Crystal	Symmetry	System	Method	Result
RuVMo2N2	Amm2, No. 38	-	r2SCAN meta-GGA	DOS within ~0.2 eV of EF 0.857 states/eV per atom
Al3SiCP2N	Pm, No. 6	-	r2SCAN meta-GGA	V/N 15 Å3/atom
MgCd2ZnTe4	R3m, No. 160	30% unlike-species pairs, R3m ordering	GAM	hole conductivity effective mass (directional harmonic mean) 0.287 m_0
ScMnGe	P4/nmm, No. 129	-	DFT-LDA	DOS within ~0.2 eV of EF 0.821 states/eV per atom; spin polarisation of the electronic states near the Fermi level -14.54 %; polycrystalline shear modulus in the Voigt-Reuss-Hill approximation 60.20 GPa; polycrystalline Young's modulus (Hill) 155.2 GPa; elastic stiffness c11 159.9 GPa; elastic stiffness c12 114.1 GPa